Calculated properties

RaFAt (No. 129), (101) facet, t_film = 8.3 Å | r2SCAN | electron affinity: 1.10 eV
ordered Fr2PdSb0.75As0.25 (No. 44) | PBEsol | volume: 40.0 Å³ per atom
LaYGaAl (No. 216), neutral yttrium vacancy (V_Y), calculated in a cell of 32 atoms | HSE06 | density of states within about 0.4 eV of the Fermi level: 0.403 states/eV per atom
Y5TeSe5 (P-1), neutral Y vacancy (site 2 of 3), 33-atom cell, from the pure elements | r2SCAN+SOC (remark: doubtful: it includes the strain energy of another functional's geometry) | formation energy: 1.48 eV
ZrTi3Cu2Au6 (I4mm) | r2SCAN | computed band gap: 0.00 eV
Zr5AgSn3 (No. 193), neutral zirconium vacancy (V_Zr) (14-fold site), calculated in a cell of 36 atoms | r2SCAN+SOC | density of states within about 0.4 eV of the Fermi level: 0.712 states/eV per atom
MnFe5Ni (No. 160), cobalt substituting for iron (Co_Fe) (site 4 of 5), dopant: Co, 20% | LDA (remark: doubtful) | density of states within about 0.4 eV of the Fermi level: 1.547 states/eV per atom | spin polarisation near the Fermi level: -22.64 % | net spin moment of the cell: 9.321 μB | largest spin moment on one atom: 2.420 μB
V9Te8 (P1), Bi substituting for V (site 1 of 9), 1 in 18 | LDA (remark: doubtful) | density of states within about 0.4 eV of the Fermi level: 0.997 states/eV per atom | spin polarisation near the Fermi level: 22.80 % | net spin moment of the cell: 19.3 μB | largest spin moment on one atom: 2.207 μB
MgMnGe (No. 129), (100) facet, t_film = 9.6 Å | MACE-MPA-0 (machine-learned potential) | surface energy: 1.07 J/m²
Ag4CuAl3 (P2/m), (110) surface, 4.9 Å film | r2SCAN | work function: 4.46 eV
Co4PtNi4 (No. 139), (110) facet, t_film = 10.6 Å | r2SCAN | net magnetic moment: 1.24 μB per atom
In5Al3As6Sb2 (P1), neutral Sb interstitial, 32-atom cell | HSE06 | computed gap between filled and empty levels: 0.000 eV
Nb5Se4 (I4/m), Lu substituting for Nb (12-fold site), 1 in 15 | r2SCAN | density of states within about 0.4 eV of the Fermi level: 0.549 states/eV per atom
La3PuBr12 (No. 174) | PET-OMat-S (machine-learned potential) | shear modulus (Hill average): 13.24 GPa | Young's modulus (Hill average): 33.86 GPa | highest zone-centre vibration of the computed cell: 154.4 cm⁻¹ | energy of mixing from PuBr3 and LaBr3 in the P63/m structure: 0.378 meV/atom | Poisson's ratio (Hill average): 0.279 | longitudinal speed of sound in a polycrystal: 2.859 km/s
potassium manganese fluoride (No. 140), gallium substituting for manganese (Ga_Mn), sublattice concentration 1/8 | HSE06 (remark: doubtful) | computed widest gap near the Fermi level: 2.003 eV
SnSi4C (No. 8), neutral carbon vacancy (V_C) (next to 4 Si), supercell size: 36 atoms, reference: pure elements | MS2 (remark: doubtful: it includes the strain energy of another functional's geometry) | formation energy: 0.71 eV